CdSSe4 (No. 31) | r2SCAN+D3(BJ) | longest distance from Se to its first shell of neighbours: 2.918 Å
Rb2Pd3Se4 (No. 70), biaxially strained by +0.75% in the (001) plane | DFT-PBEsol | longest distance from Se to its first shell of neighbours: 2.462 Å | strain normal to the (001) plane: -0.846 %